Computed values

Mg6ZnGa (Amm2) was studied in AM05, where its N(E) within ~0.4 eV of E_F equals 0.360 states/eV per atom. The neutral point defect Caᵢ in CaLa₃Te₄ (Cmmm) (cell size N_atoms = 32) was studied in r²SCAN, where its N(E) within ~0.4 eV of E_F equals 0.580 states/eV per atom. Zn substituting for In in MgAgCuIn (F-43m) (1 in 8) was studied in PBEsol, where its N(E) within ~0.4 eV of E_F equals 0.225 states/eV per atom. Zr₂Pt₃Se₁₀ (P3̄m1) was studied in r2SCAN+D3(BJ), where its N(E) within ~0.4 eV of E_F equals 0.132 states/eV per atom.